GdScO$_{3}$ in Pnma, -3% uniaxial strain parallel to [001] / GGA-PBEsol / frequency of the lowest Γ-point optical mode (negative values denote imaginary frequencies) 84.29 cm⁻¹
Hf$_{2}$Ir in I4/mmm / GGA-PBEsol / frequency of the lowest Γ-point optical mode (negative values denote imaginary frequencies) 115.1 cm⁻¹ / ab-plane electron-phonon resistivity at 300 K 29.18 μΩ·cm / ρ$_{ph}$(300 K) along c 26.19 μΩ·cm / electron mean free path λ (300 K) 5.785 nm
WVSi$_{2}$ in P$\bar{6}$m2 / GGA-PBEsol / frequency of the lowest Γ-point optical mode (negative values denote imaginary frequencies) 172.4 cm⁻¹ / ρ$_{ph}$(300 K) along c 20.23 μΩ·cm / electron mean free path λ (300 K) 5.665 nm
POFCl$_{2}$ in P2$_{1}$/c / MACE-MPA-0+D3(BJ) (machine-learned potential) / frequency of the lowest Γ-point optical mode (negative values denote imaginary frequencies) 37.18 cm⁻¹
Ga$_{4}$NP$_{2}$Sb in P$\bar{4}$m2 / SevenNet-l3i5 (machine-learned potential) / frequency of the lowest Γ-point optical mode (negative values denote imaginary frequencies) 53.88 cm⁻¹
MnFeAl2 in P4/mmm, +1% biaxial strain in the (100) plane / HSE06 hybrid DFT / frequency of the lowest Γ-point optical mode (negative values denote imaginary frequencies) 151.5 cm⁻¹
CsNa$_{2}$SbO$_{4}$ in I$\bar{4}$2m / r2SCAN+D3(BJ) / frequency of the lowest Γ-point optical mode (negative values denote imaginary frequencies) 87.58 cm⁻¹ / mean high-frequency relative permittivity 2.826 / orientationally averaged refractive index in the long-wavelength limit 1.681 / Δn (n$_{e}$ − n$_{o}$) 0.014
Mg$_{2}$CoSn in P6$_{3}$/mmc, uniaxial strain ∥ [11$\bar{2}$0]: +2%, transverse dimensions constant / r2SCAN meta-GGA / frequency of the lowest Γ-point optical mode (negative values denote imaginary frequencies) 79.62 cm⁻¹